Computed values

compound & system & method & density of states within about 0.4 eV of the Fermi level [states/eV per atom] & spin polarisation near the Fermi level [%] & largest spin moment on one atom [μB] \\
\hline
VCr$_{2}$S$_{2}$Te$_{4}$ & 2D sheet & GGA-PBEsol & 0.568 & 21.98 & 1.068 \\